[DFT (PBEsol)] Al₄SbN₃ [Cm] (remark: doubtful: the cell and its end members may not have kept one structure): energy of mixing from AlN and AlSb in the P63mc structure = 450.1 meV/atom